Computed values

formula, space group, system, method, result
ordered BaZr0.5Ti0.5O3, "Fm-3m, cubic", -, rigid-ion Morse (force field), Voigt–Reuss–Hill shear modulus 89.40 GPa; Hill Young's modulus EH 228.1 GPa; elastic stiffness coefficient c11 263.5 GPa; elastic stiffness coefficient c12 122.8 GPa; elastic stiffness coefficient c44 105.0 GPa; Poisson's ratio (Voigt–Reuss–Hill average) 0.276
TlGaPAs, Pmm2, on the lattice of InGaPAs, PET-OMat-S (machine-learned potential), "Voigt–Reuss–Hill shear modulus 28.06 GPa; Hill Young's modulus EH 73.13 GPa; Poisson's ratio (Voigt–Reuss–Hill average) 0.303; speed of sound (longitudinal, polycrystalline) 3.973 km s⁻¹; vt (polycrystal) 2.112 km s⁻¹; Debye temperature derived from elastic moduli 240.1 K"